| compound | symmetry | theory | result |
|---|---|---|---|
| monoclinic Ba1 Pd1 S3 Zr1 | No. 11 | hybrid DFT (HSE06) | calculated smallest direct band-gap energy E_g,dir 0.51 eV; calculated energy gap including spin-orbit interaction 0.41 eV; calculated lowest direct energy gap with spin–orbit effects 0.51 eV |
| orthorhombic Cs2 Li1 S4 V1 | No. 70 | hybrid DFT (HSE06) | calculated smallest direct band-gap energy E_g,dir 2.54 eV; calculated energy gap including spin-orbit interaction 2.54 eV |
| Na2PuGeTe4 | P2/m | r2SCAN+rVV10 | calculated smallest direct band-gap energy E_g,dir 0.21 eV; calculated energy gap including spin-orbit interaction 0.15 eV |
| monoclinic Fe1 K2 O6 P2 | No. 12 | hybrid DFT (HSE06) | calculated smallest direct band-gap energy E_g,dir 4.12 eV |